First-principles data

* gaseous HfCpBr2, name: dibromo(cyclopentadienyl)hafnium: binary-encounter-Bethe (BEB) theory on Hartree-Fock orbitals with an ωB97M-V threshold (remark: not checked against measurements; Hartree-Fock's electronic state may differ from DFT's) electron-impact ionization rate coefficient (Maxwellian electrons, kT = 2 eV) 1.1e-15 m³/s, electron-impact ionization rate coefficient (Maxwellian electrons, kT = 3 eV) 7.1e-15 m³/s, electron-impact ionization rate coefficient (Maxwellian electrons, kT = 5 eV) 3.9e-14 m³/s, electron-impact ionization rate coefficient (Maxwellian electrons, kT = 10 eV) 1.8e-13 m³/s
* gaseous MnCp2, name: bis(cyclopentadienyl)manganese: binary-encounter-Bethe (BEB) theory on Hartree-Fock orbitals with an ωB97M-V threshold (remark: not checked against measurements; its ionization threshold is unsure; Hartree-Fock's electronic state may differ from DFT's; a ground state's spin is unsure) electron-impact ionization rate coefficient (Maxwellian electrons, kT = 2 eV) 1.9e-15 m³/s, electron-impact ionization rate coefficient (Maxwellian electrons, kT = 3 eV) 9.3e-15 m³/s, electron-impact ionization rate coefficient (Maxwellian electrons, kT = 5 eV) 4.4e-14 m³/s, electron-impact ionization rate coefficient (Maxwellian electrons, kT = 10 eV) 1.9e-13 m³/s